Simulation summary

InSb2S4Cl in C2/m, element: Cl; a learned potential, harmonic, on a structure that the potential relaxed and DFT didn't; MLIP-predicted lowest ω_opt(Γ) (< 0 if imaginary): 47 1/cm; highest zone-centre mode wavenumber from an ML force field neglecting LO/TO splitting: 315 1/cm; lowest phonon frequency at cell-doubling wavevectors from a machine-learning potential (negative if imaginary): 23 1/cm; most negative phonon frequency (MLIP, 0 if no imaginary modes): 0 1/cm; highest phonon wavenumber calculated with a machine-learning force field: 329 1/cm; average vibrational frequency calculated with a machine-learned force field: 176 1/cm
NiSc4N3 in Cmcm; r²SCAN; enthalpy of formation: -1.70 eV atom⁻¹
CaHf6TiCo6PtSb7As in R3m; r²SCAN; V/N: 19.3 Å3/atom
intermetallic DyYbMg4Cd2 in P-4m2; PBEsol, at 300 K with vibrations; finite-temperature volume V at 300 K (DFT-PBEsol, vibrations included): 23.26 Å3/atom
cadmium tin diphosphide chalcopyrite; HSE; enthalpy of formation: -0.17 eV atom⁻¹ [experiment: formation enthalpy = -89.8 kJ/mol]
Tl2BaO4 in P21/m; r²SCANh; V/N: 17.0 Å3/atom
Li2InGa2Ge2As in P3m1; r²SCAN+rVV10; enthalpy of formation: -0.32 eV atom⁻¹
Ag3Cu3Cd3Sb4S12 in R3, temperature: 300; r²SCAN; phonon thermal conductivity κ_ph in the direction where it is highest, from the Boltzmann equation with r2SCAN at 300 K: 0.99 W/m·K; r2SCAN-BTE orientationally averaged lattice thermal conductivity at 300 K in the isotopically pure limit: 0.98 W/m·K; four-phonon scattering fraction for heat-carrying modes at 300 K from the Boltzmann transport equation with r2SCAN: 21.4 %; phonon MFP at 50% of cumulative κ_L at 300 K from the Boltzmann transport equation with r2SCAN: 57.0 nm; phononic thermal conductivity κ_ph parallel to the crystallographic a axis at 300 K from the BTE at the r2SCAN level: 0.99 W/m·K; κ_L along b at 300 K (r2SCAN, phonon BTE): 0.99 W/m·K
AgThPa2N5 (silver thorium protactinium nitride) in R3m; r²SCAN; net magnetic moment μ: 0.00 μ_B/atom
Ba4Bi2O in I4mm; strained cells' stresses (r²SCAN+rVV10); longitudinal modulus C_L as entered in AMSET: 61 GPa
Li2Ti3Pd2AuIn3 in I-4m2; r²SCAN; V/N: 17.2 Å3/atom
tricobalt phosphide(100) surface in P4/nmm; r²SCAN; surface energy: 2.20 J/m2
CoGa4N5 (cobalt gallium nitride) in P3m1; GGA-PBEsol; V/N: 10.9 Å3/atom
Sr2AlIrO6 (strontium aluminum iridium oxide) in Fm-3m, (111)-oriented surface; r²SCAN; surface energy: 1.66 J/m2
Cu2CdZnTe4 (copper cadmium zinc telluride) in Pmn2_1; r²SCAN, from the Fermi surface; mean plasma frequency: 3.03 eV
NiGaSi (nickel gallium silicide) in F-43m, spin-orbit: if heavy; r²SCAN; phonon-limited resistivity at 300 K along the most conductive direction (r2SCAN, with any spin-orbit correction): 7.44 uOhm cm; ratio of worst-direction to best-direction resistivity in r2SCAN, after any SOC correction: 1.00; r2SCAN Ziman electron-phonon resistivity at 77 K, SOC-corrected where applicable: 0.92 uOhm cm; temperature coefficient of the phonon-limited resistivity at 300 K (r2SCAN, with any spin-orbit correction): 0.384 % per K; Drude relaxation time at 300 K (r2SCAN, with any spin-orbit correction): 11.0 fs; Drude plasma energy at the r2SCAN level, with any correction for the spin-orbit interaction: 7.73 eV
wurtzite carborundum; r²SCAN+rVV10; net magnetic moment μ: 0.00 μ_B/atom
ZrSn2Se4 in Pbam; r²SCAN+rVV10; bulk modulus B: 21 GPa
TlCuO (thallium copper oxide) in Pnma; r²SCAN+U; shear modulus μ: 9 GPa; Young's modulus (Y): 23 GPa
BaMn2Te6 (barium manganese telluride) in I4/mmm; r²SCAN+rVV10; V/N: 34.8 Å3/atom
ZnTiO3 in P21/c; r²SCANh; calculated smallest direct band-gap energy E_g,dir: 4.15 eV; density: 5.34 g/cc; energy relative to competing phases: 68 meV atom⁻¹ [experiment: ZnTiO3 (R-3): band gap = 3.06 eV, density = 5.12 g/cm³ (298 K)]
ZrRhSi (zirconium rhodium silicide) in P-62m; GGA-PBEsol; net magnetic moment μ: 0.00 μ_B/atom
ilmenite-type zinc tin trioxide; r²SCAN with the gap of HSE06, with independent particles; maximum principal index of refraction at λ = 633 nm: 2.02
LuBiO2 in R-3m; r²SCAN; bulk modulus B: 121 GPa